formula  symmetry  functional  result
Pd$_{12}$P$_5$  I4/m  r2SCAN meta-GGA  nearest neighbours (Pd–P) 2.37 Å
Au$_2$NiMg$_4$  R$\bar{3}$m  r2SCAN meta-GGA  theoretical band gap 0.00 eV